First-principles data

trigonal elemental selenium was studied in PET-MAD-S 1.6+D3(BJ) (machine-learned potential) (remark: doubtful: it relaxed to a cell whose proportions differ from the given one's by over 8%), where its lowest zone-center optical phonon frequency (negative if imaginary) equals 93.43 cm-1.